1. ZrHfN₂O (Cm): GGA-PBEsol density 8.824 g/cm³, mean distance to the nearest neighbour 2.106 Å, lattice constant a 13.49 Å, lattice constant b 3.266 Å, lattice constant c 8.167 Å, β of the conventional cell 100.0 °
2. InTiO₃ (R3c): GGA-PBE density 5.923 g/cm³, mean distance to the nearest neighbour 2.032 Å, lattice constant a 5.452 Å, lattice constant c 13.77 Å, mean distance from In to its 6 nearest neighbours 2.312 Å, mean distance from Ti to its 6 nearest neighbours 2.039 Å
3. ordered Hg₀.₂₅Mg₀.₆₂₅Zn₀.₁₂₅S₀.₅Te₀.₅ (P1): GGA-PBEsol density 4.644 g/cm³, mean distance to the nearest neighbour 2.527 Å, lattice constant a 7.460 Å, lattice constant b 8.465 Å, lattice constant c 8.466 Å, mean distance from Zn to its 4 nearest neighbours 2.491 Å
4. ordered Mg₀.₅Zn₀.₅SiO₃ (Cm): GGA-PBEsol density 4.212 g/cm³, mean distance to the nearest neighbour 1.764 Å, lattice constant a 12.04 Å, lattice constant b 2.833 Å, lattice constant c 5.813 Å, β of the conventional cell 105.8 °
5. Al₃Ni₂Co (P3̄m1): GGA-PBE density 5.953 g/cm³, mean distance to the nearest neighbour 2.477 Å, lattice constant a 4.073 Å, lattice constant c 4.995 Å, mean distance from Ni to its 8 nearest neighbours 2.496 Å, mean distance from Co to its 8 nearest neighbours 2.493 Å
6. ilmenite CdTiO3 (R-3): GGA-PBEsol density 5.873 g/cm³, mean distance to the nearest neighbour 1.950 Å, lattice constant a 5.242 Å, lattice constant c 14.85 Å, mean distance from Ti to its 6 nearest neighbours 1.981 Å; vs lab value: density = 5.8 g/cm³ (ilmenite), a = 5.234, c = 14.822 Å (ilmenite, powder)
7. NbMoS3 (P21/m): r²SCAN density 5.455 g/cm³, mean distance to the nearest neighbour 2.421 Å, lattice constant a 6.226 Å, lattice constant b 3.279 Å, lattice constant c 8.757 Å, β of the conventional cell 103.9 °
8. GeHfSn₂O₈ (P4̄m2): GGA-PBEsol density 3.172 g/cm³, mean distance to the nearest neighbour 1.840 Å, lattice constant a 6.105 Å, lattice constant c 8.659 Å, mean distance from Hf to its 4 nearest neighbours 1.915 Å, mean distance from Sn to its 4 nearest neighbours 1.921 Å
9. GaAl₂In₉As₁₂ (Cm): GGA-PBE density 5.062 g/cm³, mean distance to the nearest neighbour 2.602 Å, lattice constant a 7.442 Å, lattice constant b 12.89 Å, lattice constant c 14.28 Å, β of the conventional cell 100.0 °
10. Cr3MoFeCoB4 (Pm): GGA-PBE density 7.394 g/cm³, mean distance to the nearest neighbour 2.033 Å, lattice constant a 5.491 Å, lattice constant b 3.047 Å, lattice constant c 5.502 Å, β of the conventional cell 90.52 °
11. NiWMoTiGe₈ (Pm): GGA-PBE density 8.226 g/cm³, mean distance to the nearest neighbour 2.573 Å, lattice constant a 6.585 Å, lattice constant b 3.505 Å, lattice constant c 8.490 Å, β of the conventional cell 94.81 °
12. ordered Hf₀.₅Ti₀.₅VO₄ (P1): r²SCAN density 6.016 g/cm³, mean distance to the nearest neighbour 1.861 Å, lattice constant a 4.610 Å, lattice constant b 4.949 Å, lattice constant c 5.520 Å, mean distance from Hf to its 7 nearest neighbours 2.218 Å
13. PbSi₅GeC₅ (Cm): r²SCAN density 5.099 g/cm³, mean distance to the nearest neighbour 1.961 Å, lattice constant a 14.71 Å, lattice constant b 3.256 Å, lattice constant c 6.691 Å, β of the conventional cell 102.4 °
14. ordered GeSe₁.₅S₀.₅ (Cm): PBE+D3(BJ) density 4.164 g/cm³, mean distance to the nearest neighbour 2.323 Å, lattice constant a 10.89 Å, lattice constant b 6.067 Å, lattice constant c 5.983 Å, β of the conventional cell 123.3 °
15. ordered Cs₀.₅K₁.₅PO₃F (Pmn2₁): r²SCAN density 2.993 g/cm³, mean distance to the nearest neighbour 1.903 Å, lattice constant a 6.013 Å, lattice constant b 7.710 Å, lattice constant c 10.68 Å, mean distance from K to its 7 nearest neighbours 2.937 Å
16. ordered Sc₀.₆Al₀.₄N (C2/m): GGA-PBEsol density 4.267 g/cm³, mean distance to the nearest neighbour 2.113 Å, lattice constant a 10.07 Å, lattice constant b 3.046 Å, lattice constant c 7.486 Å, β of the conventional cell 118.7 °